Computed values

YbScRh2Te2 [P-4m2, No. 115] by MS2 (remark: 4f levels left out) -> theoretical E_g 0.00 eV
Ag2AlGaS2Te2 [C2, No. 5] by r2SCAN meta-GGA -> ΔH_f -0.55 eV per atom